Calculated properties

formula, system, theory, remark, activation barrier relative to the adsorbed reactant [eV]
CH2CH* dissociation to CH2C* + H* at the (10-11) surface of ruthenium, -, rev-vdW-DF2, this method missed its lab check, 0.16
reaction MoO2(CH3C(O)CC(CH3)O)(acac)* → MoO2(acac)* + CH3C(O)CC(CH3)O* on Mo(110), acac: acetylacetonate, rev-vdW-DF2, "this method missed its lab check; close to its periodic image, so may depend on the cell's size; the barrier may be too low, as DFT didn't follow the whole path; the barrier may be far too high, as the path may not begin at the reactant's lowest pose", 0.70